According to DD-PBE0 on HSE06 geometries, the boron-fluorine pair (B_Ga–F_N) in wurtzite gallium nitride (P6₃mc) (charge +1, spin 1/2, about C1 symmetry, nucleus: Ga with 3 N at 1.95 to 1.96 Å, with the most spin) (remark: this charge is never the stable one) has a CQ(⁶⁹Ga) of 28.1 MHz and an integrated spin magnetization in the atom's Voronoi volume of 0.363 electrons.